Calculated properties

With SCAN+rVV10, we obtain for the Ta-Ti-Mo compound Ta₂Ti₂Mo₅ [Fmm2, No. 42] (remark: doubtful: it includes the strain energy of another functional's geometry) an alloy formation enthalpy from the Fmmm parent compounds Ti₄Mo₅ and Ta₄Mo₅ of 2.629 meV atom⁻¹.